- dissociation of adsorbed OSiO into adsorbed SiO and adsorbed O on the Ru/Si-terminated (110) surface of CsCl-type RuSi: r²SCAN+rVV10//rev-vdW-DF2 (remark: not checked against measurements; the surface itself rearranges; a pose that displaces a surface atom is lower) reaction energy E_rxn, non-interacting separate adsorbates 0.75 eV
- gaseous SnHMe3, name: hydridotrimethyltin: binary-encounter-Bethe (BEB) theory on Hartree-Fock orbitals with an ωB97M-V threshold (remark: not checked against measurements) ionization rate constant Kiz for Maxwellian electrons at Te = 2 eV 3.9e-16 m³/s, ionization rate constant Kiz for Maxwellian electrons at Te = 3 eV 3.1e-15 m³/s, ionization rate constant Kiz for Maxwellian electrons at Te = 5 eV 2e-14 m³/s, ionization rate constant Kiz for Maxwellian electrons at Te = 10 eV 1e-13 m³/s
- clean tungsten (110) surface, MoOCl4 adsorbed on a full inhibitor layer of 3-hexyne (bound by hexyne → C6H9* + ½ H2; 3.4 per nm²), in-plane cell area 1.48 nm²: optB88-vdW//r²SCAN+rVV10 (remark: not checked against measurements; the adsorbed precursor is ionized, so this holds only at about one per cell) energy change on adsorption of the intact molecule (negative if bound) -1.65 eV
- zinc-blende Si0.5Ge0.5, Pt_Si, ordered alloy, total magnetic moment 1 μB for q = -1 and 0 μB for q = -2: HISS (remark: the same atoms are lower as another defect; the spin is unsure; this method missed its lab check) (-1/-2) thermodynamic transition level above the valence band edge 1.29 eV, (-1/-2) thermodynamic transition level below the conduction band edge 0.07 eV
- Ru (P6_3/mmc, no. 194), (0001) cleavage through a layer of substitutional Ti on Ru sites, 1 Ti per 4 primitive in-plane unit cells (planar density 3.95 × 10¹⁴ cm⁻²), electrically neutral cell, fracture plane between layers 2.13 Å apart, Ti inside the crystal before fracture: r²SCAN partial charge on titanium from Bader analysis 1.44 e, minimum Ti-Ru distance 2.681 Å, dilation normal to the plane of the sheet 0.01 Å
- rutile MgF2 (P4_2/mnm, no. 136), P_F: DD-RSH-CAM d_min(P–F), q = +4 1.54 Å, phosphorus displacement from the lattice site in the +4 charge state 1.53 Å, d_min(P–F), q = +3 1.58 Å, phosphorus displacement from the lattice site in the +3 charge state 1.50 Å, d_min(P–F), q = +2 1.64 Å, phosphorus displacement from the lattice site in the +2 charge state 1.36 Å
- amorphous Si3N4 with 4.3 NH2 and 4.3 NH per nm², reaction Ru(chd)(CO)3 → Ru(chd)(CO)2* + CO (Ru(chd)(CO)3 = tricarbonyl(1,3-cyclohexadiene)ruthenium) at a full inhibitor layer of acetic acid (bound by AcOH + NH2* → C2H3O2* + NH3; 4.3 per nm²), less one molecule per cell,, 1.16 nm² cell, gas at 10 Pa: transition-state theory on HSE06-D3(BJ)//r²SCAN+rVV10 (remark: not checked against measurements; an unconfirmed saddle; its edge-sharing tetrahedra may be unusually reactive; one patch of a glass that a learned potential made; the slab has a lower form; with estimated vibrations) Arrhenius activation energy referenced to the adsorbed state at 250 °C 1.67 eV, lg(k/s⁻¹) for the reaction starting from the adsorbed state, 250 °C -2.3, decadic logarithm of the reverse reaction rate constant, k in s⁻¹, at 250 °C 7.6, log10 γ (γ = reaction probability per collision) at 250 °C -14.2
- fluorine substituting for oxygen in amorphous InGaZnO4 with a low density of 5.24 g/cm³, O site originally coordinated by two Zn (1.86, 1.89 Å) and one In (2.05 Å), Fermi level at the CBM, referenced to ½F2 and ½O2: r²SCAN (remark: a learned potential made the glass; not checked against measurements; one site in one model) E_form, charge state +1 -1.15 eV
- β-SiC, Ru_Si, energetically preferred configuration in each charge state: r²SCAN (remark: not checked against measurements) diagonal component of the isotropic elastic dipole tensor, P11 = P22 = P33 (charge state 0, positive for lattice expansion) 7.6 eV
- α-Ti2Be17, r2SCAN-relaxed structure: HSE06 + Boltzmann transport with a constant mean free path (remark: the same calculation in r2SCAN missed its lab check) low-field ordinary Hall constant at 295 K for a field applied along the a direction (positive if hole-like) 3.85 ×10⁻¹⁰ m³/C, ordinary weak-field Hall coefficient at 295 K with the field along the c axis (negative for electron-like carriers) 2.17 ×10⁻¹⁰ m³/C, ordinary ⟨RH⟩ (295 K, B → 0, orientation average) 3.29 ×10⁻¹⁰ m³/C
- *CH2CH → *CH2C + *H on the Co/Si-terminated CoSi(100) facet: harmonic transition-state theory on rev-vdW-DF2 (remark: this method missed its lab check on barriers) log10 of the rate constant of the forward reaction in s⁻¹ at 200 °C 1.8, log10 of the rate constant of the forward reaction in s⁻¹ at 300 °C 3.8, log10 of the rate constant of the forward reaction in s⁻¹ at 400 °C 5.2, 300 °C reverse rate constant per site at unit coverages, log10(k/s⁻¹) 9.4
- lone Mo atom adsorbed on Cu(100) with both in-plane lattice constants expanded by 3%: transition-state theory on r²SCAN+rVV10 (remark: not checked against measurements) per-path rate constant for hopping in the lowest-barrier direction at 25 °C 18000 s⁻¹, per-path rate constant for hopping in the lowest-barrier direction at 100 °C 790000 s⁻¹, per-path rate constant for hopping in the lowest-barrier direction at 250 °C 6e+07 s⁻¹, per-path rate constant for hopping in the lowest-barrier direction at 400 °C 6.6e+08 s⁻¹
- a-MgAl2O4, reaction Al-O + H2O → Al-OH + H-O of one molecule with one Al-O bond, at one 1.84 Å bond picked for a low transition state, with the attacked Al bonded to 5 O, and the leaving O to 2 Al and 1 Mg at angles of 94° and 141° to the bond, at the transition state: r²SCAN+rVV10 (remark: a learned potential made the glass; other bonds change too; leaves out any barrier to the bond's final parting) atoms-in-molecules (AIM) charge on the Al undergoing attack 2.51 e, leaving O Bader charge -1.57 e, AIM charge on the oxygen atom from the reactant molecule -1.38 e, q_Bader(transferred H) 0.62 e
- gas-phase dissociative ionization e⁻ + c-C4H2F6 → C4HF6 (SMILES FC1(F)[CH]C(F)(F)C1(F)F) + H⁺ + 2 e⁻, parent molecule: 1,1,2,2,3,3-hexafluorocyclobutane: r²SCAN-D4//ωB97X-D3(BJ) thermodynamic threshold (T = 0 K) 17.79 eV
- two H at a single O vacancy site in amorphous In Ga Zn oxide with In, Ga and Zn in the atomic ratio 3:1:1, avg. over sites: HISS (remark: a learned potential made the glass; not checked against measurements) Ea,min of a single metal-to-metal H hop, q = 0 0.73 eV, lowest single-hop energy barrier to rearrangement of two cation-bound H into one cation-bound H and an OH group at net charge 0 1.60 eV
- Ge-Ge bond cleavage by HF in the germanium cluster model GeH(GeH3)(OH)-GeH3 in water, 3 additional explicit water molecules, 1 M etchant, direct pathway without adduct formation: ωB97M-V/SMD//B3LYP-D4 (remark: this method missed its lab check) reactant complex (RC) electronic energy relative to infinitely separated reactants -36.1 kJ mol⁻¹, electronic energy of the transition state relative to the separated reactants (Ge-F forms, Ge-Ge breaks and 2 H transfers) 94.4 kJ/mol, electronic energy of the exit-channel complex relative to the separated-reactant asymptote -42.1 kJ mol⁻¹
- silicon (space group Fd-3m) with a substitutional thallium concentration of 1.5×10²¹ atoms/cm³ (3.12 at.%), without spin-orbit coupling, periodic arrangement of neutral dopant atoms, undoped bulk r2SCAN cell dimensions: HSE06 on r²SCAN geometries (remark: not checked against measurements) fraction of spectral weight remaining in the unfolded band at the Fermi surface (FS) 59 %, Tl band character at EF 14 %, projected weight of the undoped band on the atom to be replaced, at the Fermi surface 3.1 %
- the gas-phase dissociative electron attachment e⁻ + nBuNH2 → nPr⁻ + CH2NH2, parent molecule: butylamine: B2GP-PLYP-D3(BJ)//ωB97X-D3(BJ) (remark: not checked against measurements) thermodynamic threshold (T = 0 K) 3.46 eV
- the aqueous equilibrium [Ru(H2O)6]²⁺ + C2H8N2 ⇌ [Ru(C2H8N2)(H2O)4]²⁺ + 2 H2O, ligand, in any protonation state: ethylenediamine: PBE0-D3(BJ)/SMD//B3LYP-D4 with 12 explicit outer waters (remark: the same calculation in ωB97M-V/SMD missed its lab check; the method's mean absolute error on like measurements is 2.2 log units; a structure keeps a stray imaginary mode) log stability constant (log₁₀ K) at 25 °C 21.0
- Cu substituting for Co at the coincidence interface of Si-terminated CoSi2(111) with Ti(0001), one solute atom per 0.86 nm², matched at 7:12 surface cells, rotated by 10.9°, Ti strained by -2.2% and -2.2%: r²SCAN (remark: not checked against measurements; an idealized interface, with no sites tried inside the Ti; the partner has distorted; the host has moments that may be an artifact; the interface was relaxed in a higher electronic state) segregation energy at the most stable site, relative to a substitutional site in bulk CoSi2 (negative = favorable segregation) -0.01 eV
- free-standing Hf0.5Zr0.5O2 slab (parent phase: polar orthorhombic Pca21, orientation: (110), cation layers: 8), spontaneous polarization along c, Hf/Zr/Hf/Zr plane sequence, top and bottom surfaces each with 1 HF added per 37 Å²: HSE06 on r²SCAN+rVV10 geometries (remark: not checked against measurements; sensitive to the arrangement of H; the k-mesh can miss a band edge) bulk-referenced electron affinity (average of the two surfaces) 2.64 eV
- amorphous In-Ga-Zn oxide (In:Ga:Zn = 1:3:6), O atom (neighbours Ga at 1.83 Å (which has 4 O), Zn at 2.05 Å (4 O), Zn at 2.20 Å (4 O), In at 2.24 Å (5 O); 3.28 Å from the defect) at an O vacancy (charge +2; the missing O was bonded to 1 Ga and 3 Zn; nearest metals Zn at 2.1 Å, Zn at 2.4 Å, Ga at 2.5 Å, Ga at 2.9 Å and Zn at 3.2 Å): HSE06 on r²SCAN geometries (remark: such values missed their lab check; a learned potential made the glass; the structure isn't a minimum in HSE06; includes a lasting rearrangement of the glass) ¹⁷O quadrupolar coupling constant C_Q -2.66 MHz, asymmetry parameter of the nuclear quadrupole interaction 0.73
- a-InGaZnO (In:Ga:Zn = 3:1:2), Ga atom (bonded to 4 O; 3.25 Å from the defect) at an O vacancy (charge 0; the missing O was bonded to 1 In, 1 Ga and 2 Zn; nearest metals Ga at 1.7 Å, Zn at 1.8 Å, Zn at 1.9 Å, In at 2.6 Å and Ga at 3.3 Å): LAK on r²SCAN geometries (remark: such values missed their lab check; a learned potential made the glass) C_Q (e²qQ/h) of ⁷¹Ga -11.2 MHz
- amorphous SiO2 slab bearing 4.1 OH per square nanometer of surface, band of the antisymmetric deformation of CH3 bonded to C (mixed with the scissor of CH2 bonded to C and N; antisymmetric deformation of CH3 bonded to N; 7 modes per cell) at the reacting site before the step O-H* + O-Hf(NEtMe)3* → (O)2Hf(NEtMe)2* + HNEtMe (earlier: Hf(NEtMe)4 binds at O-H and loses NEtMe as HNEtMe), 1.5 nm² per periodic cell: rev-vdW-DF2 (remark: not checked against measurements; one small patch, and a learned potential made the glass) IIR per cell (E ⊥ surface) 14 km/mol
- gas-phase dissociation C5Me5H⁺ → C9H13⁺ (SMILES CC1=C(C)C(C)=C(C)[CH]1) + CH3, parent molecule: pentamethylcyclopentadiene: ωB97M-V//ωB97X-D3(BJ) (remark: not checked against measurements; a ground state's spin is unsure) dissociation energy (T = 0 K) 3.00 eV
- Rh (Fm-3m, no. 225), γ-line for a rigid shift of 1/6[11-2] on the (111) plane, biaxially stretched by 2% in the plane: RPBE on r²SCAN geometries (remark: not checked against measurements) unstable stacking fault energy γ_usf with relaxation only normal to the slip plane 422 mJ/m², GSFE at full slip (normal relaxation only) 158 mJ/m²
- polar orthorhombic (Pca21) Hf0.5Zr0.5O2 with Ce on 6.25% of the cation sites, film orientation (111), biaxial strain 0%, alloy model: one Hf15Zr15Ce2O64 SQS, domain state: single, tensor axes: 1 = long axis, 3 = P direction from the fluorite reference: r²SCAN+rVV10 clamped-ion contribution to the piezoelectric constant e33 0.64 C/m², internal-strain term of e33 -2.20 C/m², clamped-ion elastic constant C33 430 GPa
- zinc-blende GaAs (F-43m, no. 216), Mn_Ga, using elemental reference phases for the atomic chemical potentials: rev-vdW-DF2 with HSE06 band edges (remark: not checked against measurements) formation energy for EF in the middle of the band gap 1.13 eV, lowest-formation-energy charge state at midgap -1 e
- dissociative electron attachment to gas-phase CHF=CF forming CHFC⁻ + F, parent molecule: 1,2-difluorovinyl radical: CCSD(T)//ωB97X-D3(BJ) (remark: not checked against measurements) thermodynamic threshold (T = 0 K) 2.57 eV
- *IrI2 → *IrI + *I on the Al/Ir-terminated IrAl(110) facet: optB88-vdW//rev-vdW-DF2 (remark: this method puts whole depositions too far uphill) reaction energy E_rxn, non-interacting separate adsorbates 0.40 eV
- sublimation Zn2(C10H24N3O)2(Me)2(s) → Zn2(C10H24N3O)2(Me)2(g) (C10H24N3O has SMILES CN(C)CC([O-])(CN(C)C)CN(C)C), molecular solid, P21/c, 2 f.u. per primitive cell: rev-vdW-DF2 (remark: this method missed its lab check on differences between like compounds) ZPE(gas) − ZPE(crystal) -3.8 kJ mol⁻¹
- amorphous organosilicate dielectric (SiCOH) containing one -CH3 group per silicon atom (simulated as Si22C22O33H66), reaction Si-CH3 + HF → Si-F + CH4 of one molecule with one Si-CH3 bond, site selected as typical, Si–C distance 1.84 Å, first shell of 3 O and 1 C for the attacked Si, 3 H and 1 Si for the leaving C, Si–C–neighbor angles 110°, 111°, 112°: r²SCAN on r²SCAN+rVV10 geometries (remark: not checked against measurements; the glass is a bond-switching model) insertion energy of the intact molecule from the gas phase to a site beside the bond in the empty glass -0.39 eV